First-principles data

- Re (space group P6₃/mmc), Cu on Re's site at the I2 stacking fault on (0001): DFT (r2SCAN) QTAIM charge of Cu in the site adjacent to the fault plane -0.08 e, d_NN(Cu), site closest to fault plane 2.727 angstrom, net atomic charge of Cu from Bader analysis, far from the fault -0.12 e, nearest-neighbor distance of Cu far from the fault 2.711 angstrom, ΔV_rel at a site remote from the fault plane -2.6 Å3
- the reaction MoO2F* → MoO2* + F* on Mo(110) precovered with 7.1 C per nm², 1.12 nm² cell: RPBE//rev-vdW-DF2 (remark: the layer has a lower arrangement that the search missed; the barrier may be too high, as the path starts above the reactants' lowest state; the surface itself rearranges; the search may have missed a lower arrangement of the layer; may include a further rebuilding of the surface; DFT didn't follow the whole path) E_TS(covered) − E_TS(clean), both relative to the gas phase -0.68 eV